With DFT (r2SCAN), we obtain for AlN (wurtzite), B content 4.17% and Gd content 4.17% of cation sites (stress-free, one quasi-random Al44B2Gd2N48 cell) a static permittivity perpendicular to c (at fixed strain) of 8.60 and a static permittivity along c (at fixed strain) of 9.83.
Calculations on w-GaN:Er with Er at 33.3% of cation sites (stress-free, one quasi-random Ga32Er16N48 cell) with DFT-PBEsol (remark: not checked against measurements) yield a lattice constant a of 3.384 Å and a lattice constant c of 5.289 Å.